First-principles data

According to harmonic transition-state theory on r2SCAN+rVV10//rev-vdW-DF2, the reaction HCOOH* → HCO* + OH* on Ru(0001) precovered with 2.5 acac per nm² (1.59 nm² cell, acac: acetylacetonate) (remark: the same calculation in rev-vdW-DF2 missed its lab check on clean surfaces' barriers; an adsorbed state may be short-lived) has a log10 of the backward rate constant in site⁻¹ s⁻¹ at 300 °C and unit coverages of 2.2.
According to harmonic transition-state theory on optB88-vdW//rev-vdW-DF2, the reaction SiH2I2* → SiH2I* + I* on Ni/Si-terminated NiSi(111) precovered with 6.9 Cl per nm² (1.16 nm² cell) (remark: the same calculation in rev-vdW-DF2 missed its lab check on clean surfaces' barriers; the barrier may be too low, as DFT didn't follow the whole path) has a log10 of the backward rate constant in site⁻¹ s⁻¹ at 300 °C and unit coverages of -0.4 and a log10 γ (reaction probability per gas-phase collision with the surface, no blocking by the layer, 300 °C) of -11.7.
According to harmonic transition-state theory on RPBE//rev-vdW-DF2, the reaction Hf(cyclo[C(CH2)CHCHCHCH])(CH3O)(MeCp)(CH3)* → Hf(CH3O)(MeCp)(CH3)* + cyclo[C(CH2)CHCHCHCH]* on Hf/N-terminated HfN(100) (remark: the saddle has no imaginary mode on a rigid slab) has a log10 of the backward rate constant in site⁻¹ s⁻¹ at 300 °C and unit coverages of 3.5.
At the harmonic transition-state theory on optB88-vdW//rev-vdW-DF2 level, the reaction AlH(EtCp)* → AlH* + (EtCp)* on Al/Ru-terminated RuAl(110) (remark: the same calculation in rev-vdW-DF2 missed its lab check on barriers) shows a log10 of the backward rate constant in site⁻¹ s⁻¹ at 300 °C and unit coverages of 8.7.
At the harmonic transition-state theory on rev-vdW-DF2 level, SiH4* + F* → SiH3* + HF* at the Si-terminated (110) facet of Mo3Si with 17.7 F per nm² already preadsorbed (supercell area of 1.35 nm²) (remark: this method missed its lab check on clean surfaces' barriers; the surface itself rearranges; the layer rearranges into a higher form than its reference, and a lower one may exist; only an estimate, as no saddle converged) shows a log10 of the backward rate constant in site⁻¹ s⁻¹ at 300 °C and unit coverages of 2.2.
According to harmonic transition-state theory on optB88-vdW//rev-vdW-DF2, the I-elimination step cyclo[CH(SiI2)CHCHCHCH]* → cyclo[CH(SiI)CHCHCHCH]* + I* on a CoSi2(110) slab with Co/Si termination (remark: the same calculation in rev-vdW-DF2 missed its lab check on barriers; no saddle, as the path falls straight to the products) has a log10 of the backward rate constant in site⁻¹ s⁻¹ at 300 °C and unit coverages of 12.3.
According to harmonic transition-state theory on RPBE//rev-vdW-DF2, the elementary step SiH2Cl2* → SiHCl2* + H* on the Co/Si-terminated CoSi(100) surface precovered by 0.6 iPr-dad nm⁻² (1.56 nm² cell, iPr-dad: 1,4-diisopropyl-1,4-diazabutadiene) has a log10 of the backward rate constant in site⁻¹ s⁻¹ at 300 °C and unit coverages of 11.6 and a log10 γ (reaction probability per gas-phase collision with the surface, no blocking by the layer, 300 °C) of -0.1.
According to harmonic transition-state theory on r2SCAN+rVV10//rev-vdW-DF2, SiCl3* → SiCl2* + Cl* on the Mo/Si-terminated (110) surface of tetragonal MoSi2 (remark: the same calculation in rev-vdW-DF2 missed its lab check on barriers) has a log10 of the backward rate constant in site⁻¹ s⁻¹ at 300 °C and unit coverages of 9.5.